Within HSE06+BSE, nitrogen [P6_3/mmc] (external pressure of 0.5 GPa) is found to have a median energy of optical excitations of 12.47 eV. Sr10N4SeS3 [P1] was studied in HSE12s+SOC, where its volume per atom equals 25.2 A^3/atom. LaPd2Al2 [P4/nmm] (+1.5% biaxial strain in the (001) plane) was studied in optB88-vdW, where its strain energy equals 1.600 meV/atom and its ⟨σ_∥⟩ (tension positive) equals 1.183 GPa. Within r²SCAN+SOC, NaLuTe2 [P63/mmc] is found to have a theoretical E_gap of 1.23 eV.